First-principles data

tetragonal PbF4 (lead tetrafluoride) [I4/mmm] by DFT-r2SCAN -> magnetic moment 0.00 μB per atom
rhombohedral Y2Al2C3 [R-3m] by DFT-r2SCAN -> magnetic moment 0.00 μB per atom
beta-magnesium chloride by r2SCAN+rVV10 -> magnetic moment 0.00 μB per atom
orthorhombic Dy2NiSi2 [Immm] by DFT-r2SCAN (remark: 4f moments left out) -> magnetic moment 0.11 μB per atom
Hf2Ga3 [Fdd2] by DFT-r2SCAN -> magnetic moment 0.00 μB per atom
tetragonal HfCoGa5 [I4/mmm] by DFT-r2SCAN -> magnetic moment 0.00 μB per atom
monoclinic MgGeI4 [C2/m] by HSE06+D3 -> magnetic moment 0.00 μB per atom
tetragonal TlAlS2 [I4/mcm] by DFT-r2SCAN -> magnetic moment 0.00 μB per atom
NaLiTiF6 [P312] by r2SCAN+rVV10 -> magnetic moment 0.00 μB per atom
CdI [I4/mmm] by r2SCAN+rVV10 -> magnetic moment 0.00 μB per atom
cubic CaLu2O4 [Fd-3m] by DFT-r2SCAN -> magnetic moment 0.00 μB per atom
rhombohedral MgSeO3 (magnesium selenite) [R-3] by r2SCAN+rVV10 -> magnetic moment 0.00 μB per atom
GeO(SO4) [C2/c] by DFT-r2SCAN -> magnetic moment 0.00 μB per atom
TiCoGa5 [P4/nmm] by DFT-r2SCAN (remark: the magnetic order is undecided) -> magnetic moment 0.00 μB per atom
Rb2Sr6Pd [P-3m1] by r2SCAN+rVV10 -> magnetic moment 0.05 μB per atom
monoclinic Ba2Ca(BO3)2 [C2/m] by DFT-PBE -> magnetic moment 0.00 μB per atom